{"compound": "Hg2Zn3Se3STe", "space_group": "Pm", "method": "PBEsol", "energy of mixing from Hg2Zn3Se4Te and Hg2Zn3S4Te in the R3m structure [meV/atom]": 2.140}